DFT results

the manganese aluminum telluride MnAl2Te4 in I-42m was studied in HSE06, where its volume equals 32.1 Å³ per atom.
Within vdW-DF2, the barium vanadium palladium oxide BaV2PdO8 in P-3 (biaxially strained by -2% in the (11-20) plane) is found to have a volume of 14.9 Å³ per atom.